1. Cs2InBiI6 in R-3: r²SCAN a-axis length 8.985 angstrom, unit-cell parameter c 21.20 angstrom, calculated density 4.540 g/cm3, mean NN distance 3.289 angstrom